crystal & space group & system & functional & remark & result \\
\hline
Zn$_{2}$InPN$_{4}$ & Pmn2$_{1}$ & - & r²SCAN+D4 & doubtful & hole effective mass (harmonic mean over directions) 0.988 m_0 \\
TiAl3-type Pd3In & I4/mmm & -1% biaxial strain in the (110) plane & PET-OMAD-S (machine-learned potential) & - & lowest zone-center optical phonon frequency (negative if imaginary) 136.1 1/cm \\
Ti$_{2}$Pt$_{2}$S$_{3}$Se$_{5}$ & Pm & - & r²SCAN+D3(BJ) & doubtful: so small a gap may close between the k-points & calculated band gap 0.03 eV \\
RuCuAl6 & Fm-3m & - & HSE06 & without LO-TO splitting & ω$_{max}$(Γ) 375 1/cm \\
CuAg3Si2Se6 & P1 & at 1.5 GPa & r²SCAN & - & lowest zone-center optical phonon frequency (negative if imaginary) 23.61 1/cm \\
In$_{5}$Ga$_{2}$N$_{3}$As$_{4}$ & R3m & - & PET-OMAD-S (machine-learned potential) & - & volume 20.9 A^3/atom \\
BeB$_{2}$C$_{2}$ & Pnnm & - & r²SCAN+rVV10 & doubtful: it includes the strain energy of another functional's geometry & E$_{form}$ -0.03 eV atom⁻¹ \\
MgPbCdO$_{2}$ICl & Cm & - & r²SCAN & - & E$_{form}$ -1.57 eV atom⁻¹ \\
ZnV$_{4}$GaC$_{2}$ & P$\bar{6}$m2 & - & r²SCAN & - & crystal density 6.377 g/cm^3; average distance from each atom to its closest neighbor 2.177 Å; lattice parameter a 2.912 Å; c 12.87 Å; mean bond length between the Zn site and its 12 nearest neighbours 2.821 Å \\
SrCaAuAg & F$\bar{4}$3m & - & WC & - & calculated band gap 0.00 eV \\
LiO$_{8}$ & Cm & external pressure of 1.5 GPa & r²SCAN+D3(BJ) & - & volume 9.7 A^3/atom \\
BeAg2PbS4 & I-4 & - & r²SCAN & - & volume 21.9 A^3/atom \\
Pt7Al & Fm-3m & - & GFN1-xTB (tight binding) & without LO-TO splitting & ω$_{max}$(Γ) 222 1/cm \\
MgAu$_{3}$B & Amm2 & in the MgRh$_{3}$B lattice & rev-vdW-DF2 & - & calculated band gap 0.00 eV \\
CsNbS$_{2}$ & P$\bar{6}$m2 & - & PBEsol & - & arithmetic mean of the Voigt and Reuss shear moduli 46.91 GPa; aggregate Young's modulus Y (VRH) 116.7 GPa; C$_{11}$ 139.8 GPa; C$_{12}$ 50.77 GPa; C$_{13}$ 32.24 GPa; C$_{33}$ 174.6 GPa \\
HfZrTiSe$_{6}$ & P3m1 & - & rVV10 & without LO-TO splitting & ω$_{max}$(Γ) 257 1/cm \\
Y$_{2}$Ni$_{2}$Al & Immm & - & SevenNet-l3i5 (machine-learned potential) & - & volume 19.0 A^3/atom \\
Ti$_{2}$CuPtGa$_{2}$ & P$\bar{6}$m2 & - & r²SCAN+SOC & - & E$_{form}$ -0.61 eV atom⁻¹ \\
rock-salt HfN & Fm$\bar{3}$m & - & SG4 & without LO-TO splitting & ω$_{max}$(Γ) 515 1/cm \\
PbS$_{2}$ & Fd$\bar{3}$m & - & PET-OMat-S (machine-learned potential) & - & E$_{form}$ 0.03 eV atom⁻¹ \\
Ba$_{2}$AuAs & R$\bar{3}$m & - & r²SCAN & doubtful & hole effective mass (harmonic mean over directions) 1.170 m_0 \\
VCr3B8 & P6/mmm & - & MACE-MPA-0 (machine-learned potential) & - & volume 7.6 A^3/atom \\
Zr2S3Te & P3m1 & - & HSE06+D3(BJ) & - & lowest zone-center optical phonon frequency (negative if imaginary) 34.92 1/cm \\
B1 MgO & - & +4.5% shear deformation between [001] and [110] & PBEsol & - & lowest zone-center optical phonon frequency (negative if imaginary) 384.5 1/cm \\